Relaxed structures from a DFT study of a regular Si atom (as a self-trapping site) near the interface of amorphous SiO2 on amorphous InGaZnO4 (model 2)

They can include metastable forms and reference structures, such as a clean host or a free molecule. Learned potentials proposed many of the starting structures, and made any amorphous part.

A periodic cell (Ga20In20O150Si35Zn20, charge +2), relaxed in r2SCAN:
245
Lattice="11 0 0 0 11 0 0 0 26.7144" pbc="T T T"
In 8.358 5.724 0.035
In 0.011 9.047 0.089
Zn 9.021 1.181 0.224
O 6.988 1.433 0.171
O 3.537 9.047 0.178
O 7.24 3.922 0.539
Zn 10.734 3.529 0.6
O 6.712 6.88 0.749
Zn 5.883 0.131 0.928
O 6.813 9.461 0.914
Ga 2.568 10.522 1.121
O 9.746 10.587 1.062
Zn 2.661 7.572 1.249
O 9.766 7.893 1.373
Zn 2.355 2.548 1.688
O 3.944 6.235 1.684
O 4.246 0.054 1.811
O 9.553 2.422 1.803
O 1.456 9.191 1.835
O 1.03 4.072 2.011
O 9.083 5.35 2.067
O 1.642 0.849 2.212
Zn 10.706 6.559 2.342
In 8.457 9.234 2.311
Zn 10.559 0.747 2.476
In 7.888 3.435 2.579
In 5.717 6.643 2.581
O 1.493 6.847 2.92
O 3.502 3.296 2.981
In 2.823 5.231 3.171
O 6.612 2.017 3.412
O 7.462 7.633 3.464
Ga 4.59 10.25 3.469
O 6.756 5.062 3.628
O 8.978 10.853 3.562
Ga 1.625 8.595 3.655
O 3.537 8.757 3.716
In 0.053 3.609 3.779
Ga 8.496 5.983 3.817
O 6.402 10.185 3.765
Zn 4.806 2.381 4.011
O 0.133 1.618 4.231
Zn 1.929 0.859 4.32
O 9.141 4.054 4.39
O 4.432 6.235 4.403
O 10.078 6.718 4.413
O 3.883 0.603 4.52
Ga 7.336 0.684 4.48
O 0.891 10.019 4.639
O 1.535 4.65 5.052
Zn 6.907 8.65 5.133
Zn 10.069 0.007 5.188
Ga 5.734 5.13 5.312
Ga 3.723 7.696 5.44
O 1.793 7.778 5.534
O 4.574 3.623 5.6
O 8.669 1.306 5.693
O 5.053 8.99 5.954
Ga 2.759 3.632 6.101
In 0.236 6.325 6.127
O 6.64 6.723 6.116
O 8.387 9.542 6.051
O 6.221 0.946 6.229
O 2.289 1.825 6.192
In 9.038 3.268 6.41
O 7.045 4.216 6.385
In 4.363 0.009 6.521
Ga 1.104 9.461 6.478
O 10.989 10.973 6.925
O 3.969 6.658 7.016
O 9.541 5.313 7.104
Zn 6.13 2.7 7.236
Zn 7.883 0.4 7.344
Ga 7.733 5.795 7.311
O 2.703 9.889 7.258
Ga 0.875 1.506 7.394
O 10.864 3.028 7.435
O 10.879 8.315 7.444
Zn 5.558 7.716 7.499
Ga 9.055 8.824 7.582
O 2.797 4.096 7.872
O 7.992 2.29 8.128
O 1.062 6.078 8.174
Ga 2.96 5.948 8.354
O 8.193 7.395 8.35
O 4.429 0.631 8.569
Zn 0.036 4.483 8.73
Zn 3.367 2.5 8.838
O 8.368 10.119 8.765
O 1.694 1.451 9.045
O 5.374 3.072 8.971
O 7.176 5.232 9.045
O 5.413 8.765 9.019
Ga 0.658 7.811 9.232
In 3.525 9.711 9.181
O 2.567 7.74 9.53
Ga 8.586 2.683 9.821
O 4.15 5.742 9.798
Ga 8.7 6.154 9.814
Ga 5.647 4.654 9.916
O 0.488 9.573 10.021
Zn 9.802 10.559 10.046
O 9.971 1.497 10.086
O 9.47 4.366 10.155
O 10.316 7.056 10.222
In 6.995 8.911 10.323
In 5.271 1.319 10.446
Ga 0.695 1.98 10.483
O 3.694 2.655 10.805
O 1.033 3.813 10.769
O 7.331 2.119 11.084
Ga 3.694 7.07 11.128
O 3.482 10.604 11.052
O 7.871 7.098 11.174
O 6.072 10.598 11.305
O 8.699 9.722 11.516
Ga 2.723 3.928 11.628
O 5.909 4.723 11.733
In 1.554 10.108 11.731
O 5.305 7.861 11.838
Zn 10.554 4.626 11.918
O 0.901 1.101 12.063
O 2.977 5.68 12.23
In 9.643 7.945 12.249
O 2.706 8.264 12.257
In 7.568 0.351 12.496
Zn 6.936 3.375 12.665
O 10.808 6.295 12.774
In 6.687 6.389 12.778
In 4.379 9.63 12.77
Zn 1.478 7.045 13.187
O 0.306 9.038 13.283
O 2.594 3.387 13.38
O 6.146 1.847 13.468
O 8.101 4.725 13.493
O 10.355 3.467 13.597
O 9.001 0.734 13.812
O 8.179 7.552 13.82
O 2.434 10.483 13.774
In 0.95 2.077 13.875
O 5.644 10.484 14.149
In 3.455 5.038 14.269
O 5.268 6.194 14.385
Si 1.133 9.842 14.473
Si 9.18 4.097 14.568
Si 5.604 0.996 14.754
O 0.167 0.065 14.968
O 2.165 6.492 15.058
Si 9.521 10.989 15.121
O 4.138 1.498 15.231
Si 8.17 8.101 15.347
O 8.949 9.502 15.282
O 8.3 3.023 15.404
O 4.025 8.221 15.574
O 1.642 2.486 15.705
O 9.845 5.032 15.732
Si 5.294 7.214 15.687
O 1.435 8.901 15.736
O 6.598 8.125 15.764
O 6.6 1.158 16.03
Si 2.524 7.755 16.043
Si 3.158 2.39 16.144
O 3.88 3.958 16.147
O 9.19 0.788 16.471
Si 7.989 1.864 16.485
O 8.884 7.254 16.499
O 5.081 6.203 16.931
Si 9.39 5.84 17.076
Si 4.646 4.729 17.426
O 2.561 7.51 17.618
O 3.145 1.924 17.672
O 5.91 3.871 17.856
O 8.207 5.075 17.869
O 7.987 2.43 17.99
O 10.54 6.149 18.167
O 0.734 0.767 18.426
Si 7.397 3.834 18.508
O 3.623 4.823 18.642
Si 2.007 1.752 18.805
Si 2.57 7.91 19.193
O 1.393 3.171 19.269
O 9.852 9.765 19.286
O 2.984 9.446 19.459
Si 10.845 0.038 19.588
Si 10.847 6.536 19.721
O 1.118 7.526 19.758
O 2.885 1.066 19.984
O 3.638 7.031 20.007
O 7.375 3.869 20.117
Si 3.792 5.441 20.143
O 9.921 1.122 20.386
O 0.129 5.141 20.517
O 9.684 7.41 20.457
Si 2.553 10.586 20.538
Si 9.285 8.973 20.633
O 0.955 10.491 20.649
Si 1.26 3.982 20.664
O 5.26 5.232 20.708
O 2.66 4.721 21.034
O 7.694 9.032 21.006
Si 6.501 4.455 21.353
Si 9.396 0.575 21.828
O 0.988 2.863 21.804
O 7.774 0.526 21.948
O 9.819 9.96 21.872
O 3.185 10.456 21.994
O 7.364 5.495 22.212
O 5.887 3.267 22.261
Si 7.237 10 22.255
O 5.647 9.87 22.356
O 10.048 1.502 22.978
Si 4.391 10.612 23.031
Si 0.468 2.258 23.194
O 4.848 1.119 23.377
O 9.618 4.959 23.402
O 8.865 7.386 23.401
Si 8.267 5.869 23.492
Si 5.304 2.639 23.606
O 7.825 9.698 23.753
O 1.394 1.212 24.051
O 3.957 3.383 24.195
O 0.485 3.473 24.257
O 0.931 6.015 24.3
Si 8.876 8.653 24.406
O 3.892 9.937 24.412
Si 10.779 4.888 24.495
O 6.452 2.798 24.76
O 3.21 7.36 24.837
O 7.521 5.611 24.878
O 10.292 9.213 24.891
Si 2.047 6.382 25.41
Si 4.007 8.666 25.386
O 5.588 8.323 25.474
Si 1.21 1.271 25.667
Si 3.464 3.536 25.721
O 8.184 8.128 25.819
O 2.743 4.965 25.94
O 10.221 4.912 26.049
O 10.79 1.828 26.224
O 2.382 2.368 26.279
O 1.532 10.819 26.307
Si 6.357 2.886 26.372
O 1.292 7.16 26.62
Si 6.752 8.227 26.555
O 4.757 3.175 26.686

A periodic cell (Ga20In20O150Si35Zn20, charge +2), relaxed in r2SCAN:
245
Lattice="11 0 0 0 11 0 0 0 26.7144" pbc="T T T"
O 4.841 3.07 0.044
O 3.316 9.028 0.03
In 8.434 5.878 0.13
O 7.07 1.495 0.22
Zn 9.059 1.212 0.256
O 7.271 4.031 0.595
Zn 10.695 3.605 0.667
O 6.766 7.045 0.696
Zn 5.848 0.281 0.951
O 6.645 9.539 0.963
Ga 2.466 10.505 1.03
O 9.737 10.542 0.975
O 9.642 7.776 1.137
Zn 2.579 7.537 1.162
O 4.168 0.021 1.724
Zn 2.323 2.539 1.736
O 3.952 6.308 1.689
O 1.346 9.161 1.749
O 9.565 2.441 1.868
O 1.036 4.093 2.033
O 9.121 5.358 2.131
O 1.596 0.822 2.17
In 8.421 9.246 2.186
Zn 10.686 6.622 2.299
Zn 10.553 0.714 2.454
In 5.742 6.705 2.536
In 7.899 3.473 2.613
O 1.465 6.861 2.895
O 3.491 3.323 2.99
In 2.831 5.267 3.157
O 6.6 2.033 3.375
O 7.481 7.68 3.432
Ga 4.548 10.275 3.399
O 8.947 10.823 3.514
O 6.766 5.119 3.631
Ga 1.607 8.613 3.601
O 3.501 8.789 3.695
In 0.044 3.614 3.786
O 6.348 10.215 3.761
Ga 8.509 6.027 3.851
Zn 4.81 2.413 4.01
O 0.146 1.631 4.248
Zn 1.923 0.861 4.288
Ga 7.336 0.689 4.43
O 9.151 4.105 4.436
O 4.438 6.277 4.402
O 10.072 6.804 4.431
O 3.869 0.629 4.469
O 0.882 10.025 4.604
Zn 10.065 0.044 5.143
O 1.535 4.676 5.058
Zn 6.897 8.699 5.099
Ga 5.742 5.178 5.31
Ga 3.713 7.724 5.436
O 1.791 7.797 5.524
O 8.653 1.336 5.646
O 4.591 3.659 5.592
O 5.038 9.014 5.948
Ga 2.772 3.647 6.081
In 0.251 6.352 6.115
O 6.663 6.766 6.12
O 8.34 9.587 6.084
O 6.202 0.983 6.217
O 2.324 1.835 6.186
In 9.03 3.281 6.418
O 7.045 4.26 6.409
Ga 1.1 9.483 6.449
In 4.344 0.045 6.481
O 10.989 10.992 6.9
O 3.975 6.701 7.043
Zn 6.131 2.722 7.235
O 9.553 5.351 7.151
O 2.699 9.909 7.246
Zn 7.875 0.406 7.299
Ga 7.731 5.83 7.335
Ga 0.885 1.525 7.36
O 10.878 3.056 7.412
O 10.885 8.336 7.446
Zn 5.566 7.776 7.487
Ga 9.066 8.847 7.573
O 2.832 4.1 7.854
O 8.005 2.298 8.122
O 1.095 6.117 8.193
Ga 2.987 5.924 8.355
O 8.189 7.443 8.387
O 4.447 0.637 8.56
Zn 10.991 4.543 8.681
Zn 3.39 2.506 8.829
O 8.403 10.148 8.779
O 1.708 1.469 9.011
O 5.433 3.069 9.008
O 5.434 8.794 9.038
O 7.174 5.283 9.081
Ga 0.68 7.828 9.235
In 3.533 9.739 9.163
O 2.6 7.778 9.605
Ga 8.599 2.709 9.81
Ga 8.719 6.182 9.838
Ga 5.655 4.661 9.938
O 4.096 5.68 9.867
O 9.989 1.535 10.043
O 0.557 9.593 10.021
Zn 9.89 10.595 10
O 9.484 4.393 10.168
O 10.328 7.099 10.234
In 7.091 8.956 10.251
In 5.285 1.305 10.437
Ga 0.711 2.043 10.423
O 3.714 2.66 10.807
O 1.076 3.852 10.787
O 7.391 2.114 11.126
O 3.53 10.643 11.057
Ga 3.657 7.115 11.15
O 7.896 7.14 11.21
O 6.148 10.598 11.342
O 8.797 9.782 11.526
Ga 2.792 4.005 11.585
O 5.95 4.731 11.771
O 5.305 7.826 11.814
In 1.593 10.143 11.758
O 0.846 1.101 11.969
Zn 10.62 4.635 11.959
O 2.936 5.758 12.266
In 9.679 7.947 12.259
O 2.744 8.369 12.383
In 7.713 0.382 12.479
Zn 6.914 3.351 12.7
In 4.522 9.638 12.668
O 10.808 6.299 12.849
In 6.682 6.419 12.795
O 2.732 3.42 13.339
Zn 1.468 7.1 13.25
O 0.282 9.096 13.318
O 6.287 1.757 13.544
O 10.378 3.268 13.527
O 8.086 4.547 13.697
In 1.184 2 13.772
O 8.166 7.597 13.85
O 2.202 10.808 13.844
O 8.574 0.278 14.302
In 3.444 5.1 14.291
O 5.5 10.43 14.251
O 5.259 6.272 14.421
Si 1.048 9.924 14.525
Si 9.274 3.861 14.59
Si 5.64 0.935 14.8
O 2.166 6.527 15.136
O 0.004 0.003 15.174
O 4.23 1.593 15.257
Si 8.136 7.909 15.441
Si 9.452 10.666 15.436
O 1.686 2.56 15.622
O 8.592 2.713 15.567
O 10.014 4.795 15.703
Si 5.273 7.282 15.734
O 4.003 8.275 15.683
O 1.454 8.956 15.732
O 6.582 8.194 15.81
O 9.143 9.138 15.767
O 6.617 1.028 16.133
Si 3.186 2.455 16.122
Si 2.502 7.801 16.115
O 3.91 4.015 16.175
O 8.546 6.743 16.444
Si 7.964 1.721 16.648
O 9.186 0.505 16.954
Si 9.491 5.579 17.015
O 5.067 6.273 16.982
Si 4.751 4.757 17.418
O 3.061 1.941 17.625
O 6.119 3.968 17.652
O 2.457 7.619 17.705
O 10.698 6.171 17.908
O 0.64 0.642 18.009
O 8.601 4.721 18.054
O 7.891 2.245 18.163
Si 10.153 0.175 18.48
Si 1.812 1.682 18.618
Si 7.437 3.753 18.582
O 3.836 4.728 18.713
O 9.623 9.653 18.728
O 1.118 3.055 19.131
Si 2.406 7.902 19.304
Si 10.723 6.455 19.516
O 2.639 9.435 19.72
O 2.631 1.037 19.823
O 0.957 7.439 19.827
O 10.022 0.856 19.941
O 3.533 6.999 20.015
O 9.397 7.303 19.951
O 7.165 3.921 20.14
Si 9.134 8.884 20.142
Si 3.723 5.41 20.188
O 10.885 5.052 20.313
Si 1.054 3.933 20.509
O 7.612 9.133 20.677
Si 2.528 10.716 20.71
O 2.438 4.703 20.838
O 5.06 5.208 21.031
Si 10.527 0.111 21.342
O 7.321 0.527 21.272
O 9.98 9.592 21.324
O 1.105 10.832 21.43
Si 6.38 4.404 21.481
O 0.823 2.942 21.756
O 3.666 10.813 21.806
Si 7.256 10.096 22.005
O 5.879 3.106 22.304
O 7.31 5.363 22.359
O 10.168 1.093 22.562
O 5.811 9.614 22.563
Si 0.201 2.237 23.065
Si 4.597 10.54 23.07
O 8.238 7.705 23.23
O 8.207 10.163 23.344
O 9.691 5.697 23.476
Si 8.125 6.116 23.538
O 5.187 0.93 23.681
Si 5.427 2.526 23.722
O 10.455 3.333 23.956
O 1.298 1.545 24.063
Si 8.756 8.9 24.214
O 3.722 9.794 24.207
O 4.027 3.2 24.267
O 1.119 5.431 24.335
Si 10.605 4.853 24.465
O 10.289 8.995 24.689
O 6.574 2.924 24.819
O 3.129 7.237 24.753
O 7.539 5.843 24.995
Si 3.855 8.597 25.279
Si 2.085 6.168 25.405
O 5.436 8.335 25.473
Si 1.175 1.37 25.669
O 7.98 8.718 25.653
Si 3.565 3.446 25.792
O 2.963 4.914 26.044
O 10.154 4.895 26.046
O 1.447 10.865 26.196
O 10.793 1.937 26.277
O 2.403 2.361 26.325
Si 6.455 2.95 26.431
O 1.241 6.986 26.532
Si 6.654 8.394 26.494
In 10.934 9.002 26.644

A periodic cell (Ga20In20O150Si35Zn20, charge +1, net moment 1 μB), relaxed in r2SCAN:
245
Lattice="11 0 0 0 11 0 0 0 26.7144" pbc="T T T"
O 4.847 3.052 0.028
O 3.299 9.031 0.002
In 8.433 5.881 0.138
O 7.07 1.48 0.209
Zn 9.062 1.195 0.261
O 7.273 4.024 0.584
Zn 10.684 3.598 0.68
O 6.753 7.042 0.682
O 9.736 10.52 0.934
Zn 5.86 0.29 1.005
O 6.647 9.539 0.958
Ga 2.453 10.505 1.019
O 9.638 7.75 1.119
Zn 2.578 7.529 1.152
O 4.159 0.005 1.716
O 3.955 6.313 1.689
O 1.345 9.147 1.731
Zn 2.318 2.539 1.761
O 9.549 2.428 1.856
O 1.022 4.094 2.039
O 1.58 0.823 2.127
O 9.107 5.351 2.131
In 8.435 9.248 2.176
Zn 10.681 6.608 2.304
Zn 10.548 0.709 2.448
In 5.737 6.716 2.543
In 7.897 3.47 2.619
O 1.457 6.848 2.905
O 3.517 3.347 2.962
In 2.838 5.275 3.169
O 6.583 2.018 3.333
O 7.477 7.682 3.426
Ga 4.527 10.277 3.404
O 8.921 10.809 3.498
O 6.757 5.119 3.636
Ga 1.604 8.605 3.589
O 3.495 8.782 3.689
In 0.05 3.617 3.808
O 6.325 10.219 3.751
Ga 8.499 6.025 3.855
Zn 4.806 2.42 4.012
Zn 1.908 0.825 4.241
O 0.165 1.645 4.261
O 3.846 0.645 4.447
Ga 7.345 0.684 4.396
O 9.146 4.112 4.435
O 4.437 6.29 4.409
O 10.061 6.804 4.433
O 0.894 10.016 4.586
Zn 10.063 0.101 5.129
O 1.539 4.669 5.076
Zn 6.873 8.718 5.09
Ga 5.733 5.184 5.318
Ga 3.704 7.737 5.443
O 1.784 7.793 5.53
O 8.612 1.365 5.616
O 4.579 3.673 5.584
O 5.015 9.034 5.951
Ga 2.772 3.635 6.106
In 0.251 6.356 6.11
O 6.661 6.774 6.124
O 8.29 9.601 6.106
O 6.155 0.998 6.224
O 2.378 1.815 6.259
In 9.018 3.266 6.415
O 7.035 4.267 6.421
Ga 1.085 9.492 6.436
In 4.285 0.099 6.477
O 10.981 10.986 6.904
O 3.972 6.711 7.051
O 9.551 5.347 7.153
O 2.683 9.903 7.249
Zn 7.842 0.408 7.262
Zn 6.133 2.718 7.252
Ga 7.726 5.832 7.338
Ga 0.889 1.507 7.37
O 10.887 3.047 7.393
O 10.872 8.335 7.444
Zn 5.563 7.797 7.477
Ga 9.058 8.86 7.566
O 2.829 4.111 7.875
O 8.03 2.289 8.124
O 1.088 6.123 8.199
Ga 2.985 5.929 8.36
O 8.198 7.447 8.39
O 4.432 0.631 8.577
Zn 10.968 4.545 8.64
Zn 3.361 2.5 8.843
O 8.397 10.156 8.784
O 1.677 1.451 9.039
O 5.443 3.068 9.026
O 7.174 5.293 9.091
O 5.429 8.77 9.059
Ga 0.671 7.828 9.228
In 3.537 9.738 9.154
O 2.591 7.782 9.614
Ga 8.595 2.716 9.803
Ga 8.718 6.191 9.835
Ga 5.651 4.658 9.935
O 4.1 5.692 9.873
O 0.538 9.584 10.034
Zn 9.892 10.608 9.981
O 9.971 1.54 10.101
O 9.489 4.401 10.164
O 10.332 7.095 10.249
In 7.103 8.979 10.233
In 5.288 1.328 10.42
Ga 0.702 2.042 10.448
O 3.694 2.637 10.832
O 1.075 3.841 10.835
O 7.395 2.134 11.139
Ga 3.652 7.117 11.149
O 3.52 10.625 11.06
O 7.894 7.155 11.211
O 6.15 10.615 11.342
O 8.802 9.791 11.532
Ga 2.799 3.986 11.606
O 5.942 4.74 11.78
O 5.292 7.827 11.836
In 1.591 10.137 11.756
Zn 10.619 4.65 11.947
O 0.841 1.089 11.993
In 9.679 7.954 12.25
O 2.934 5.753 12.27
O 2.735 8.363 12.396
In 7.732 0.403 12.459
Zn 6.909 3.359 12.7
In 4.524 9.65 12.658
In 6.675 6.434 12.783
O 10.79 6.3 12.871
Zn 1.46 7.094 13.236
O 0.277 9.098 13.331
O 2.741 3.426 13.375
O 10.381 3.266 13.536
O 6.308 1.758 13.562
O 8.082 4.543 13.716
In 1.189 2.006 13.777
O 8.159 7.6 13.856
O 2.212 10.803 13.858
O 8.57 0.268 14.304
In 3.456 5.118 14.285
O 5.487 10.428 14.262
O 5.269 6.277 14.437
Si 1.053 9.923 14.529
Si 9.277 3.857 14.592
Si 5.649 0.931 14.803
O 2.166 6.527 15.14
O 0.007 10.997 15.186
O 4.247 1.603 15.268
Si 8.135 7.908 15.443
Si 9.455 10.657 15.431
O 1.684 2.528 15.644
O 8.601 2.709 15.581
O 10.019 4.788 15.711
Si 5.277 7.286 15.747
O 4.005 8.276 15.702
O 1.455 8.958 15.745
O 6.586 8.197 15.833
O 9.143 9.134 15.78
O 6.624 1.014 16.145
Si 3.192 2.456 16.121
Si 2.501 7.799 16.115
O 3.903 4.023 16.182
O 8.545 6.738 16.447
Si 7.97 1.712 16.651
O 9.194 0.499 16.962
Si 9.493 5.577 17.014
O 5.071 6.277 16.998
Si 4.754 4.757 17.417
O 3.085 1.948 17.633
O 6.126 3.967 17.637
O 2.452 7.6 17.705
O 10.7 6.17 17.908
O 0.656 0.641 18.007
O 8.607 4.719 18.061
O 7.89 2.24 18.169
Si 10.169 0.166 18.467
Si 1.825 1.685 18.61
Si 7.437 3.752 18.575
O 3.86 4.721 18.728
O 9.652 9.64 18.719
O 1.129 3.058 19.122
Si 2.407 7.894 19.299
Si 10.727 6.45 19.515
O 2.638 9.433 19.699
O 2.633 1.038 19.823
O 0.96 7.434 19.832
O 10.029 0.838 19.935
O 3.536 6.999 20.017
O 9.4 7.296 19.951
O 7.151 3.919 20.133
Si 9.149 8.88 20.131
Si 3.731 5.41 20.197
O 10.889 5.046 20.31
Si 1.06 3.929 20.506
O 7.627 9.157 20.646
Si 2.54 10.708 20.697
O 2.441 4.703 20.838
O 5.062 5.215 21.052
Si 10.548 0.099 21.337
O 7.293 0.523 21.3
O 9.992 9.584 21.318
O 1.123 10.816 21.432
Si 6.386 4.405 21.486
O 0.826 2.93 21.742
O 3.698 10.793 21.772
Si 7.266 10.029 22.011
O 5.892 3.099 22.3
O 7.332 5.358 22.35
O 10.173 1.087 22.546
O 5.813 9.574 22.546
Si 0.195 2.242 23.059
Si 4.606 10.519 23.054
O 8.222 7.712 23.213
O 8.216 10.161 23.331
O 9.707 5.726 23.48
Si 8.134 6.12 23.539
O 5.223 0.908 23.637
Si 5.438 2.51 23.718
O 10.428 3.344 23.919
O 1.291 1.559 24.055
Si 8.758 8.89 24.215
O 3.719 9.783 24.177
O 4.031 3.163 24.257
O 1.129 5.402 24.329
Si 10.604 4.853 24.465
O 3.13 7.231 24.727
O 10.29 8.97 24.676
O 6.583 2.907 24.81
O 7.549 5.84 24.989
Si 3.848 8.594 25.268
Si 2.097 6.156 25.393
O 5.432 8.342 25.46
O 7.967 8.721 25.638
Si 1.17 1.375 25.667
Si 3.571 3.43 25.785
O 2.995 4.911 26.015
O 10.149 4.884 26.039
O 1.446 10.866 26.168
O 10.784 1.947 26.255
O 2.399 2.365 26.312
Si 6.463 2.935 26.429
O 1.25 6.965 26.516
Si 6.645 8.397 26.493
In 10.929 9 26.645

A periodic cell (Ga20In20O150Si35Zn20), relaxed in r2SCAN:
245
Lattice="11 0 0 0 11 0 0 0 26.7144" pbc="T T T"
O 4.85 3.071 0.05
In 8.444 5.881 0.124
Zn 9.062 1.194 0.233
O 7.071 1.488 0.204
O 7.282 4.023 0.584
Zn 10.697 3.591 0.672
O 6.776 7.045 0.687
Zn 5.841 0.269 0.915
O 6.642 9.531 0.943
O 9.737 10.523 0.925
Ga 2.456 10.497 1.003
Zn 2.591 7.539 1.137
O 9.644 7.755 1.123
O 4.165 0.011 1.697
Zn 2.329 2.535 1.748
O 3.961 6.321 1.693
O 1.353 9.144 1.729
O 9.56 2.428 1.859
O 1.032 4.096 2.038
O 1.587 0.816 2.128
O 9.119 5.354 2.131
In 8.435 9.252 2.154
Zn 10.699 6.607 2.277
Zn 10.556 0.705 2.425
In 5.75 6.721 2.531
In 7.904 3.475 2.605
O 1.461 6.846 2.914
O 3.504 3.338 2.983
In 2.841 5.274 3.157
O 6.598 2.038 3.356
O 7.483 7.689 3.426
Ga 4.538 10.286 3.382
O 8.929 10.806 3.492
O 6.766 5.125 3.631
Ga 1.613 8.608 3.576
O 3.505 8.791 3.689
In 0.051 3.611 3.794
Ga 8.511 6.033 3.846
O 6.331 10.222 3.754
Zn 4.817 2.422 4.011
Zn 1.917 0.821 4.219
O 0.176 1.645 4.265
O 3.854 0.645 4.438
Ga 7.362 0.683 4.381
O 9.155 4.113 4.436
O 4.441 6.289 4.407
O 10.063 6.811 4.443
O 0.902 10.014 4.582
Zn 10.077 0.104 5.117
O 1.539 4.665 5.079
Zn 6.877 8.72 5.083
Ga 5.743 5.185 5.309
Ga 3.711 7.738 5.437
O 1.792 7.793 5.533
O 8.619 1.358 5.617
O 4.589 3.674 5.589
O 5.021 9.032 5.955
Ga 2.779 3.635 6.099
In 0.26 6.349 6.102
O 6.665 6.772 6.124
O 8.289 9.598 6.108
O 6.155 0.999 6.23
O 2.395 1.812 6.266
In 9.025 3.261 6.41
O 7.043 4.266 6.415
Ga 1.091 9.487 6.43
In 4.288 0.099 6.47
O 10.988 10.983 6.899
O 3.974 6.714 7.052
Zn 6.134 2.721 7.245
O 9.557 5.342 7.159
O 2.686 9.905 7.249
Zn 7.84 0.403 7.256
Ga 7.733 5.829 7.333
Ga 0.897 1.502 7.363
O 10.891 3.041 7.394
O 10.877 8.335 7.443
Zn 5.569 7.795 7.474
Ga 9.062 8.858 7.564
O 2.834 4.11 7.871
O 8.033 2.289 8.121
O 1.092 6.121 8.198
Ga 2.987 5.927 8.356
O 8.203 7.445 8.387
O 4.436 0.628 8.578
Zn 10.97 4.542 8.638
Zn 3.364 2.496 8.834
O 8.398 10.153 8.783
O 1.68 1.447 9.037
O 5.446 3.067 9.021
O 7.174 5.293 9.085
O 5.433 8.765 9.058
Ga 0.672 7.827 9.225
In 3.543 9.735 9.152
O 2.591 7.783 9.615
Ga 8.594 2.712 9.802
Ga 8.719 6.187 9.832
Ga 5.653 4.657 9.931
O 4.101 5.692 9.871
O 0.535 9.582 10.032
Zn 9.889 10.606 9.984
O 9.972 1.538 10.098
O 9.486 4.397 10.166
O 10.332 7.093 10.245
In 7.105 8.975 10.234
In 5.29 1.328 10.418
Ga 0.703 2.041 10.443
O 3.694 2.638 10.825
O 1.073 3.841 10.827
O 7.394 2.126 11.138
O 3.519 10.62 11.058
Ga 3.652 7.113 11.151
O 7.894 7.149 11.207
O 6.147 10.611 11.339
O 8.797 9.787 11.53
Ga 2.796 3.985 11.602
O 5.947 4.736 11.773
O 5.293 7.824 11.833
In 1.589 10.134 11.752
O 0.842 1.089 11.988
Zn 10.616 4.64 11.953
In 9.679 7.949 12.25
O 2.937 5.749 12.27
O 2.735 8.358 12.394
In 7.72 0.394 12.469
Zn 6.907 3.354 12.701
In 4.52 9.645 12.659
In 6.676 6.428 12.784
O 10.796 6.296 12.864
Zn 1.463 7.09 13.244
O 0.278 9.093 13.32
O 2.733 3.421 13.366
O 10.375 3.262 13.534
O 6.288 1.758 13.557
O 8.081 4.54 13.709
In 1.183 1.998 13.778
O 8.162 7.595 13.847
O 2.208 10.798 13.85
O 8.563 0.253 14.302
In 3.448 5.104 14.294
O 5.483 10.429 14.258
O 5.263 6.268 14.426
Si 1.046 9.92 14.523
Si 9.268 3.849 14.596
Si 5.638 0.931 14.807
O 2.164 6.523 15.142
O 0 10.997 15.169
O 4.229 1.592 15.271
Si 8.138 7.903 15.437
Si 9.448 10.658 15.442
O 1.679 2.541 15.635
O 8.586 2.695 15.565
O 10.007 4.776 15.715
Si 5.279 7.275 15.74
O 4.006 8.265 15.695
O 1.454 8.953 15.731
O 6.585 8.191 15.811
O 9.151 9.124 15.765
O 6.614 1.018 16.14
Si 3.181 2.45 16.133
Si 2.5 7.798 16.119
O 3.904 4.013 16.18
O 8.541 6.729 16.433
Si 7.967 1.703 16.655
O 9.181 0.492 16.951
Si 9.478 5.566 17.022
O 5.086 6.26 16.984
Si 4.746 4.749 17.426
O 3.057 1.944 17.639
O 6.098 3.94 17.672
O 2.451 7.618 17.706
O 10.687 6.155 17.91
O 0.632 0.65 17.993
O 8.573 4.715 18.051
O 7.898 2.236 18.164
Si 10.163 0.154 18.509
Si 1.797 1.682 18.625
Si 7.426 3.732 18.597
O 3.813 4.748 18.707
O 9.625 9.643 18.731
O 1.117 3.066 19.13
Si 2.392 7.91 19.308
Si 10.705 6.457 19.52
O 2.608 9.446 19.71
O 2.602 1.037 19.833
O 0.95 7.428 19.822
O 9.383 7.297 19.938
O 10.08 0.837 19.967
O 3.524 7.015 20.017
O 7.159 3.911 20.149
Si 3.722 5.426 20.188
Si 9.104 8.884 20.172
O 10.881 5.053 20.316
Si 1.054 3.94 20.515
O 7.634 9.165 20.71
Si 2.534 10.715 20.729
O 2.439 4.714 20.838
O 5.079 5.237 20.994
O 10.061 9.542 21.302
Si 10.545 0.075 21.376
O 7.274 0.724 21.397
Si 6.367 4.392 21.487
O 1.137 10.832 21.493
O 0.827 2.952 21.761
O 3.715 10.796 21.77
Si 7.281 10.287 21.956
O 5.782 3.137 22.302
O 7.312 5.325 22.37
O 10.2 1.073 22.586
O 5.884 9.657 22.596
Si 0.212 2.232 23.068
Si 4.638 10.535 23.053
O 8.23 7.67 23.226
O 8.283 10.161 23.306
O 9.697 5.676 23.475
Si 8.126 6.095 23.541
O 5.092 0.944 23.739
Si 5.4 2.521 23.719
O 10.453 3.318 23.959
O 1.329 1.573 24.065
O 3.727 9.749 24.149
Si 8.756 8.89 24.166
O 4.019 3.237 24.282
O 1.126 5.403 24.34
Si 10.606 4.837 24.468
O 3.125 7.212 24.744
O 10.294 8.917 24.665
O 6.563 2.92 24.804
O 7.547 5.807 24.998
Si 3.854 8.584 25.247
Si 2.083 6.153 25.411
O 5.429 8.303 25.468
O 7.977 8.72 25.623
Si 1.188 1.374 25.666
Si 3.569 3.449 25.808
O 2.956 4.911 26.077
O 10.162 4.883 26.05
O 1.449 10.861 26.165
O 10.802 1.936 26.271
O 2.413 2.357 26.337
Si 6.461 2.946 26.417
O 1.238 6.97 26.533
Si 6.661 8.387 26.469
In 10.917 8.992 26.612
O 3.308 9.032 26.703
